Computed values

At the TASK level, V_O + S near the interface of a-SiO<sub>2</sub> on a-InGaZnO<sub>4</sub> (model 2) (1.7 Å into the amorphous SiO2 from interface 1) (remark: one site in one model; one charge is only metastable; the same calculation in HSE06 missed its lab check) shows a (+1/0) charge transition level above the a-InGaZnO<sub>4</sub> VBM of -0.14 eV. At the r²SCAN level, vacant O site near the boundary between non-crystalline Al<sub>2</sub>O<sub>3</sub> and non-crystalline InGaZnO<sub>4</sub> (2.5 Å into the amorphous InGaZnO4 from interface 2) (remark: one site in one model; the glass itself may hold the carrier; a nearby site is lower; a lower state of another sort isn't counted; a lower structure may be missing; the same calculation in HSE06 missed its lab check) shows a (+2/0) charge transition level above the a-InGaZnO<sub>4</sub> VBM of 1.40 eV. According to TASK, an O vacancy with added H near the interface of amorphous HfO2 on amorphous InGaZnO4 (0.0 Å into the amorphous HfO2 from interface 1) (remark: one site in one model; the glass itself may hold the carrier; the passivant doesn't stay bonded at the defect; includes a wider rearrangement of the stack; its depth differs with its charge; the same calculation in HSE06 missed its lab check) has a (+3/+1) charge transition level above the a-InGaZnO<sub>4</sub> VBM of 2.21 eV.